DFT (PBEsol) run on Rh (rhodium) [Fm-3m], H adatom on the (111) surface, unreconstructed, with the B step (close-packed, with a triangular microfacet), on the vicinal (332) surface with terraces 12.3 Å wide, one H per 8.0 Å of step, with H at the step, in an fcc hollow, bonded to 2 Rh of the step's edge and 1 Rh of the terrace finished: Δz above the unrelaxed step-edge atoms = 0.92 angstrom, lateral offset from the unrelaxed step edge toward the lower terrace = -0.76 angstrom, d_min(H-Rh) = 1.84 angstrom
DD-PBE0 on HSE06 geometries run on zinc blende indium phosphide [F-43m], In monovacancy complexed with a P antisite on the In site, charge 0, spin 1/2, about Cs symmetry, nucleus: P with 3 In at 2.51 to 2.53 Å, 3.92 Å from the atom with the most spin, mean of 2 alike (remark: a lower, rearranged state exists; the isotropic part lacks core polarization) finished: isotropic hfcc a(³¹P) = 81.6 MHz, ³¹P anisotropic hyperfine coupling constant b (A∥ = a + 2b) = 8.48 MHz